Within r²SCAN+rVV10, the band of the Hf-N stretch of N bonded to two C and Hf (mixed with the rock of CH3 bonded to N; symmetric N-C stretch of CH3 bonded to N; 2 modes per cell) at the reacting site after the step Zr-O-H* + Hf(NMe2)4 → Zr-O-Hf(NMe2)3* + HNMe2 (earlier: ZrCl4 binds at O-H and loses Cl as HCl, then H2O replaces the grafted group's Cl with OH, releasing HCl (three times)) on low-cristobalite SiO2(101) (single-silanol coverage: 4.9 nm⁻²) (1.6 nm² supercell) (remark: not checked against measurements; the product may have lower forms) is found to have an infrared intensity (per cell, field normal to the surface) of 12 km/mol.
An O atom (bonded to 3 In and 1 Zn; 3.82 Å from the defect) at an O vacancy (charge +2; the missing O was bonded to 3 In and 1 Zn; nearest metals In at 2.3 Å, In at 2.5 Å, In at 2.6 Å, In at 2.8 Å and Zn at 2.9 Å) in amorphous In-Zn oxide (In:Zn = 2:1) was studied in LAK on r²SCAN geometries (remark: such values missed their lab check; a learned potential made the glass; includes a lasting rearrangement of the glass), where its quadrupole coupling C_Q of ¹⁷O equals 2.34 MHz.
An O atom (bonded to 2 In and 1 Zn at 1.88 to 2.08 Å) in amorphous 3:1:1 indium-gallium-zinc oxide (pristine, quenched model 5) was studied in HSE06 on r²SCAN geometries (remark: such values missed their lab check; a learned potential made the glass), where its quadrupole coupling C_Q of ¹⁷O equals 5.60 MHz.
Within B2GP-PLYP-D3(BJ)//ωB97X-D3(BJ), the gas-phase dissociative electron attachment e⁻ + ScCl2(OSiMe3) → ScCl(OSiMe3)⁻ + Cl (remark: not checked against measurements) is found to have a thermochemical threshold energy at 0 K of 4.15 eV.
Within HSE06, a pair made of Sc substituting for Hf and W substituting for Hf in monoclinic HfO2 (charge +2, spin 1/2, about C1 symmetry, nucleus: O with 3 Hf at 2.03 to 2.16 Å, 2.75 Å from the atom with the most spin) is found to have a net p spin on the atom (in its PAW sphere) of 0.052 electrons.
loss of the cyclic CCHCHCHCH ligand from adsorbed Ir(cyclo-CCHCHCHCH) to the Ir(211) surface, leaving Ir* was studied in harmonic transition-state theory on r²SCAN+rVV10//rev-vdW-DF2 (remark: the same calculation in rev-vdW-DF2 missed its lab check on barriers; an adsorbate's ring lies on the surface, and has nearly left its metal), where its log10 of the forward rate constant in s⁻¹ (200 °C) equals -1.9, its log10 of the forward rate constant in s⁻¹ (300 °C) equals 0.7 and its log10 of the forward rate constant in s⁻¹ (400 °C) equals 2.6.
Within r²SCAN, an O atom (bonded to 1 Ga and 2 Zn; 2.76 Å from the defect) at interstitial H (charge -1; as H on metal; nearest metals Zn at 1.7 Å, Ga at 1.9 Å, Ga at 2.8 Å, In at 2.8 Å and Zn at 2.9 Å) in amorphous In-Ga-Zn oxide (In:Ga:Zn = 1:3:6) (remark: such values missed their lab check; a learned potential made the glass; usually not the lowest form at this charge) is found to have a quadrupole coupling C_Q of ¹⁷O of -3.74 MHz and a field-gradient asymmetry η of 0.74.
A pair made of Mg substituting for Hf and N substituting for O in HfZrO4 (Pc) (polar orthorhombic phase, alternating Hf/Zr (001) layers, charge state +2, S = 1/2, O site coordinated by 2 Hf and 1 Zr (average distance 2.11 Å), approximately C1 symmetry) was studied in HSE06, where its net spin on all the Hf atoms equals 0.01 electrons, its net spin on all the Mg atoms equals 0.00 electrons, its net spin on all the N atoms equals 0.60 electrons, its net spin on all the O atoms equals 0.38 electrons and its net spin on all the Zr atoms equals 0.02 electrons.
Within RPBE//r²SCAN+rVV10, the ligand transfer F* + AlCl(CH3)2 → Cl* + AlF(CH3)2, which hands Cl to a top La atom (originally bonded to 9 F; already with 2 Cl in place of as many F) on LaF3(0001) (1.33 nm² cell) (remark: not checked against measurements) is found to have an adsorption energy before reaction (negative if bound) of -0.53 eV, a reaction energy (from the separated reactants to the separated products) of -0.11 eV, a reaction energy (from the separated reactants to the adsorbed products, before desorption) of -0.76 eV and a desorption energy of the gaseous product of 0.65 eV.
A native Zr interstitial in monoclinic ZrO2 (P21/c) (spin magnetic moments of 0 and 1 μB in charge states 0 and -1, respectively, metastable in charge state 0) was studied in DD-r²SCAN (remark: a lower electronic state was found; one vibration describes it poorly; the host also self-traps holes; such values missed their lab check), where its emission width at 0 K (hole capture at charge -1) equals 0.38 eV.
[Ca(C6H4O2)(OH)(H2O)5]- (solvent: water) (distorted dodecahedral, singlet, ligand bound by 2 phenolic O; ligand, in any protonation state: catecholate) was studied in ωB97M-V/SMD//B3LYP-D4 with no outer waters, where its lowest Wiberg bond order from Ca to the ligand's phenolic O equals 0.05, its highest Wiberg bond order from Ca to the ligand's phenolic O equals 0.07, its Wiberg bond order from Ca to hydroxide equals 0.06, its lowest Wiberg bond order from Ca to water equals 0.04 and its highest Wiberg bond order from Ca to water equals 0.05.
Within RPBE at r²SCAN's lattice, Cl on S's site next to interstitial H in zinc-blende ZnS (F-43m) (charge 0, C2v symmetry, local vibrational mode: the 3rd highest of 4, a bend or wag of H across its bonds to Zn and Zn) is found to have a harmonic wavenumber (64-site cell, one k-point) of 653 cm-1.
Within rev-vdW-DF2, c-CCCCHCHCH/Rh(100) (remark: this method missed its lab check) is found to have a formation energy (against CH4(g) and H2(g)) of 7.05 eV.
Si3H8 adsorbed on Si-terminated PtSi(011) (axes b < a < c) precovered with 3.8 CH3 per nm² (1.58 nm² surface supercell) was studied in optB88-vdW//rev-vdW-DF2 (remark: the same calculation in rev-vdW-DF2 missed its lab check on clean surfaces), where its adsorption energy (negative if bound) equals -0.68 eV and its change in adsorption energy from the clean surface (positive if weaker) equals -0.09 eV.
Within RPBE//rev-vdW-DF2, an adlayer of NiCp on Al-terminated Ni2Al3(10-11) (1.93 nm² surface supercell) (remark: not checked against measurements; lies above a mixture of thinner and denser layers in rev-vdW-DF2) is found to have a mean formation energy per adsorbate (4.1 per nm², against Ni(s), CH4(g) and H2(g)) of 5.96 eV.
The etch step (*Ge)(*GeH)2Ge• + CF3I(g) → (*Ge)(*GeH)2GeI + CF3(g) (the dangling bond taking I from CF3I) on H-terminated Ge(110) (one H per surface Ge atom) (1.36 nm² supercell) was studied in r²SCAN+rVV10, where its change in the cell's outward dipole (after the step, with any gaseous product gone, from the surface before the step) equals -0.15 e Å.
Within ωB97M-V/SMD//B3LYP-D4, the fourth transition state in the aqueous cleavage of the Ta-O bond of TaO(OH)2-OTaO(OH)2 (a cluster model of Ta2O5) by H2O2 (keeping its O-O bond) (3 further explicit waters, etchant at 1 mol/L, a path on which the metal first binds the new group; at this point: Ta-O breaks and H transfer) is found to have a Ta-O Wiberg bond order (bond to the leaving group) of 0.06, an intrinsic atomic orbital charge on the central Ta of 1.98 e and an intrinsic atomic orbital charge on the leaving O of -0.80 e.
phosphorus–oxygen bond rupture in a cluster model of P2O5–SiO2 glass, PO(OH)2-OPO(OH)2, on reaction with H3PO4 in aqueous media (microsolvated by 3 extra waters, 1 mol/L etchant, associative route) was studied in ωB97M-V/SMD//B3LYP-D4 (remark: this method missed its lab check), where its Gibbs energy of the reactant complex relative to the separated reactants (25 °C) equals -21.5 kJ/mol, its Gibbs energy of the first transition state relative to the separated reactants (P-O forms and H transfer, 25 °C) equals 81.0 kJ/mol, its Gibbs energy of the intermediate relative to the separated reactants (adduct, 25 °C) equals 66.3 kJ/mol, its Gibbs energy of the second transition state relative to the separated reactants (P-O breaks and H transfer, 25 °C) equals 67.2 kJ/mol and its Gibbs energy of the product complex relative to the separated reactants (25 °C) equals -10.8 kJ/mol.
Within r²SCAN + transition-state theory with a kT/h prefactor, an O vacancy near the interface of SiO2 on both polar faces of 4H-SiC (5.6 Å into the amorphous SiO2 from interface 2, the C face, (000-1), of 4H-SiC against SiO2, total charge 0, reaction: Si-Si + a free H atom → Si• + H-Si, or a bridge of H) (remark: one path at one site in one model; not checked against measurements) is found to have a log10 of the zero-point-corrected reverse rate per second (at 125 °C) of 0.0 and a log10 of the zero-point-corrected reverse rate per second (at 400 °C) of 5.5.
Within LAK on r²SCAN geometries, an O atom (bonded to 4 In; 3.81 Å from the defect) at an O vacancy (charge +2; the missing O was bonded to 1 In, 2 Ga and 1 Zn; nearest metals Zn at 2.2 Å, Ga at 2.3 Å, Ga at 2.4 Å, In at 2.5 Å and Zn at 3.4 Å) in amorphous 3:1:2 indium-gallium-zinc oxide (remark: such values missed their lab check; a learned potential made the glass) is found to have a quadrupole coupling C_Q of ¹⁷O of -2.06 MHz.
A pair made of O substituting for N and Si substituting for B in h-BN (at the measured lattice, charge 0, atom: O with 2 B at 1.44 Å and 1 Si at 1.91 Å, part of the defect) was studied in PBEsol ΔSCF on r²SCAN geometries (remark: such values missed their lab check), where its core-level O 1s binding-energy shift (relative to O on N's site at charge +1) equals -2.59 eV.
Within PBEsol, charge-compensated Sc-doped tetragonal HfO2 (P42/nmc) with Sc on 6.25% of cation sites and vacancies on 1.56% of O sites (lattice-matched to the polar phase's (001) plane under -1% biaxial strain, own minimum-energy orientation, cation disorder from a single Hf30Sc2O63 SQS) (remark: the same calculation in r2SCAN+rVV10 missed its lab check) is found to have an energy relative to the polar Pca21 film of 54.7 meV per formula unit.
Within HSE06 on r²SCAN+rVV10 geometries, a monoclinic (P21/c) ZrO2 supercell with 6.25 Al atoms per 100 cation sites and 1.56 compensating vacancies per 100 O sites, with the dopants filling consecutive cation planes stacked along [001] of the polar phase (σ = 0, Zr30Al2O63 supercell) (remark: not checked against measurements) is found to have a highest filled level relative to the polar Pca21 phase's (aligned at the anions) of 0.04 eV and a lowest empty level relative to the polar Pca21 phase's (aligned at the anions) of -0.18 eV.
Within r²SCAN+rVV10, the PtSe2 monolayer supported on a polar α-In2Se3-like Al2Se3 monolayer (1×1/1×1 stacking, polar layer strained to match, polarization pointing toward PtSe2 on its tetrahedral side) (remark: not checked against measurements) is found to have an interlayer binding energy of 16.81 meV/Å², an interlayer spacing between the facing atomic planes of 3.240 Å, an electrostatic potential step (vacuum above minus below) of 1.818 V and an electron transfer from the polar layer to PtSe2 of 4.50 ×10¹² cm⁻².
Within LAK on r²SCAN geometries, an In atom (with a share of the trapped electrons; neighbours O at 2.16, 2.17, 2.25, 2.26 and 2.61 Å; nearest metal Zn at 2.62 Å; 2.06 Å from the defect) at an O vacancy (charge 0; the missing O was bonded to 2 In and 1 Zn; nearest metals Zn at 1.3 Å, In at 2.1 Å, In at 2.2 Å, Ga at 2.9 Å and Ga at 3.0 Å) in amorphous 2:1:3 indium-gallium-zinc oxide (remark: such values missed their lab check, which had only other elements; a learned potential made the glass) is found to have a quadrupole coupling C_Q of ¹¹⁵In of 267 MHz and a field-gradient asymmetry η of 0.78.
Within r²SCAN, (100) cleavage through a layer of substitutional Y on Cu sites in cubic Cu (Fm-3m) (1 Y per 4 primitive in-plane unit cells (planar density 3.92 × 10¹⁴ cm⁻²), electrically neutral cell, fracture plane between layers initially 1.79 Å apart) is found to have a rigid separation energy (at a rigid opening of 2.2 Å) of 2.724 J/m² and a rigid separation energy (rigidly separated, far apart) of 3.049 J/m².
gaseous Mo(OSi(NH2)3)(N(CH3)2)3 was studied in ωB97X-D3(BJ), where its dipole moment equals 3.70 D.
An O atom (bonded to 3 In; 2.80 Å from the defect) at interstitial H (charge -1; as H on metal; nearest metals Zn at 1.8 Å, In at 2.0 Å, In at 3.3 Å, In at 3.3 Å and In at 3.4 Å) in amorphous indium zinc oxide with an atomic In:Zn ratio of 5:1 was studied in HSE06 on r²SCAN geometries (remark: such values missed their lab check; a learned potential made the glass; usually not the lowest form at this charge; the sign means little, as η is near 1), where its quadrupole coupling C_Q of ¹⁷O equals 4.69 MHz.
Within r²SCAN ΔSCF, a pair made of Hf substituting for Al and Zr substituting for Al in alpha-Al2O3 (charge 0, atom: Zr with 6 O at 2.08 to 2.19 Å and 1 Hf at 2.60 Å, part of the defect) (remark: such values missed their lab check, which had only other elements) is found to have an initial-state part of the Zr 3d shift (relative to Zr on Al's site at charge +1) of -2.98 eV.
Within r²SCAN molecular dynamics, the C knock-on in hexagonal SiC (P63mc) (4H polytype, PKA on one of the inequivalent sites, coordinated by 4 Si, 192-atom supercell at 0 K, recoil direction about 3° from [10-10] and 59° from the direction to a bonded neighbor, impact parameter 0.7 Å with the Si atom 3.5 Å ahead) is found to have a farthest excursion of the struck atom (after a recoil of 11.9 eV) of 1.63 Å, a farthest excursion of the struck atom (after a recoil of 14.3 eV) of 1.95 Å, a farthest excursion of the struck atom (after a recoil of 17.2 eV) of 2.75 Å, a farthest excursion of the struck atom (after a recoil of 20.6 eV) of 3.17 Å, a farthest excursion of the struck atom (after a recoil of 24.8 eV) of 4.25 Å and a farthest excursion of the struck atom (after a recoil of 29.7 eV) of 4.52 Å.
Within r²SCAN, a Zn atom (bonded to 5 O; 2.74 Å from the defect) at an O vacancy (charge +2; the missing O was bonded to 1 In, 1 Ga and 1 Zn; nearest metals In at 2.2 Å, Ga at 2.5 Å, Zn at 2.7 Å, Zn at 2.7 Å and In at 3.5 Å) in amorphous 3:2:1 indium-gallium-zinc oxide (remark: not checked against measurements; a learned potential made the glass; without the cell's charged background, about 0.2 eV higher per unit of positive charge; with the core hole its sign may differ) is found to have an initial-state Zn 1s binding-energy shift (relative to its element's mean in the defect-free film) of 0.45 eV and an initial-state Zn 1s binding-energy shift (relative to the same atom without the defect) of 0.24 eV.
Within r²SCAN+rVV10, initially bare GaN(10-10), after adsorbing 3.0 HBr per nm² (0.99 nm² cell) is found to have a mean Bader charge (added H bonded to 1 N) of 0.40 e and a mean H-N bond length (added H bonded to 1 N) of 1.023 Å.